Relaxed structures from a DFT study of C on Si's site next to C on Si's site in SiC (P63mc); 4H polytype, on the quasi-cubic site of Si and the quasi-cubic site of Si

They can include metastable forms, forms that only their symmetry keeps from distorting, and reference structures, such as a clean host or a free molecule. Many lattices were held, and may come from another functional. Learned potentials proposed many of the starting structures, and made any amorphous part.

A supercell with the defect (82 C and 78 Si atoms, charge +1, net moment 1 μB), relaxed in HSE06:
160
Lattice="-6.1558 10.6622 0 7.6948 -2.6655 -10.0772 -12.3116 -5.3311 0" pbc="T T T"
Si -1.528 -2.685 -10.075
Si 1.572 -2.633 -10.05
Si 4.602 -2.623 -10.057
Si -6.162 0.025 -10.07
Si -3.095 0.015 -10.074
Si 0.014 -0.019 -10.073
Si -7.642 2.645 -10.069
Si -1.598 2.61 -10.064
Si -0.068 5.317 -10.052
Si 3.048 5.326 -10.075
Si 0.109 -5.395 -10.046
C -3.064 5.768 -9.924
C -4.611 2.655 -8.418
C -3.07 5.394 -8.444
C -6.152 -5.328 -8.191
C -3.07 -5.332 -8.189
C -7.695 -2.66 -8.19
C -4.616 -2.67 -8.189
C -1.539 -2.667 -8.186
C 1.537 -2.647 -8.178
C 4.622 -2.648 -8.186
C -9.238 -0.001 -8.184
C -6.158 -0.005 -8.184
C -3.079 -0.009 -8.189
C -0.002 0.002 -8.184
C 3.079 0.012 -8.188
C -10.768 2.667 -8.19
C -7.693 2.662 -8.186
C -1.549 2.668 -8.193
C 1.533 2.668 -8.187
C -6.158 5.337 -8.184
C 0.005 5.339 -8.184
Si -4.608 4.437 -7.688
Si -4.612 -6.219 -7.561
Si -3.079 -3.559 -7.555
Si -6.157 -3.55 -7.56
Si -0.006 -3.548 -7.552
Si -7.697 -0.888 -7.551
Si -4.619 -0.897 -7.557
Si -1.542 -0.89 -7.555
Si 4.618 -0.87 -7.556
Si -9.233 1.774 -7.555
Si -6.139 1.782 -7.608
Si -3.099 1.776 -7.612
Si -0.004 1.782 -7.556
Si 3.08 1.788 -7.551
Si -7.696 4.436 -7.558
Si 1.54 4.441 -7.553
Si -1.543 4.463 -7.627
Si 0.007 7.118 -7.555
Si -3.077 7.157 -7.569
Si 1.539 -0.866 -7.544
C -4.599 4.436 -5.751
C -7.703 -6.223 -5.67
C -6.159 -3.56 -5.663
C -3.081 -3.563 -5.656
C -10.778 -0.89 -5.661
C -4.619 -0.907 -5.655
C -1.543 -0.89 -5.656
C 1.541 -0.881 -5.652
C -12.314 1.779 -5.665
C -9.236 1.773 -5.658
C -6.14 1.778 -5.693
C -3.096 1.774 -5.699
C -0.003 1.779 -5.664
C -10.774 4.437 -5.668
C -7.698 4.438 -5.664
C -1.56 4.454 -5.717
C -6.166 7.114 -5.657
C -3.082 7.101 -5.682
C -9.227 -3.549 -5.647
C -7.694 -0.893 -5.649
Si -6.162 -5.34 -5.059
Si -7.689 2.659 -5.052
Si -4.613 2.671 -5.069
Si -1.552 2.669 -5.072
Si -6.152 5.326 -5.069
Si -3.084 5.326 -5.065
Si -0.01 5.33 -5.057
Si -9.226 -5.325 -5.024
Si -10.772 -2.664 -5.034
Si -7.68 -2.668 -5.012
Si -4.62 -2.686 -5.032
Si -1.555 -2.662 -5.023
Si -9.236 -0.004 -5.033
Si -6.149 -0.004 -5.042
Si -3.085 -0.005 -5.045
Si -0.002 0.004 -5.034
Si -13.849 2.668 -5.04
Si -10.776 2.665 -5.032
Si -9.24 5.324 -5.032
Si -4.624 8.001 -5.041
C -12.321 -0.01 -3.164
C -7.691 2.649 -3.156
C -4.618 2.675 -3.17
C -1.545 2.663 -3.171
C -12.329 5.306 -3.192
C -6.164 5.328 -3.167
C -3.088 5.331 -3.169
C -4.628 7.996 -3.151
C -9.22 -5.332 -3.128
C -10.762 -2.671 -3.145
C -7.661 -2.677 -3.09
C -4.623 -2.716 -3.127
C -9.233 -0.013 -3.142
C -6.143 -0.014 -3.135
C -3.089 -0.012 -3.136
C 0.001 -0.002 -3.144
C -13.856 2.664 -3.144
C -10.786 2.659 -3.135
C -9.252 5.314 -3.133
C -7.727 8 -3.113
Si -7.654 -4.476 -2.484
Si -10.761 -4.447 -2.516
Si -12.308 -1.785 -2.531
Si -9.214 -1.791 -2.509
Si -6.096 -1.791 -2.481
Si -3.138 -1.794 -2.488
Si -13.854 0.887 -2.53
Si -10.779 0.878 -2.524
Si -7.689 0.873 -2.524
Si -4.616 0.905 -2.528
Si -1.54 0.884 -2.531
Si -15.397 3.549 -2.514
Si -9.234 3.532 -2.519
Si -12.321 3.573 -2.5
Si -6.16 3.554 -2.532
Si -3.077 3.559 -2.534
Si -10.829 6.155 -2.499
Si -7.718 6.211 -2.521
Si -4.628 6.218 -2.529
Si -6.172 8.884 -2.515
C -10.73 -4.454 -0.621
C -12.289 -1.79 -0.63
C -9.152 -1.817 -0.616
C -13.839 0.907 -0.63
C -10.778 0.885 -0.626
C -7.674 0.852 -0.624
C -4.61 0.918 -0.624
C -1.536 0.871 -0.63
C -15.411 3.543 -0.619
C -9.22 3.506 -0.622
C -6.162 3.559 -0.63
C -3.065 3.568 -0.632
C -12.331 3.704 -0.561
C -10.995 5.827 -0.625
C -13.652 6.097 -0.552
C -7.768 6.215 -0.622
C -4.64 6.219 -0.629
C -6.212 8.878 -0.619
C -5.917 -1.846 -0.51
C -9.453 8.821 -0.517
Si -13.843 -2.665 -0.004
Si -10.737 -2.679 0
Si -15.393 0.016 -0.005
Si -12.312 -0.007 -0.004
Si -4.612 2.698 -0.001
Si -18.453 5.324 0
C -12.321 5.273 -0.008
Si -6.187 5.334 -0.001
